Computed values

Q: What does GGA-PBEsol give for HfSnO4 [P4/mmm] (remark: without LO-TO splitting)?
A: The highest optical phonon frequency at Γ is 661 cm⁻¹.

Task: estimate the DFT-LDA result for K2BiNbO6 [P4/mmm] (using the K2TaNbO6 cell parameters) (remark: doubtful).
Answer: average DOS within approximately ±0.2 eV of the Fermi level 0.087 states/eV per atom

Task: estimate the GGA-PBEsol result for BaHgO2 [R-3m].
Answer: compression modulus 52 GPa

Q: What does DFT-LDA give for Ti2Sn2S5Te3 [Pm] (+2.4% biaxial strain in the (001) plane)?
A: The average DOS within approximately ±0.4 eV of the Fermi level is 0.406 states/eV per atom.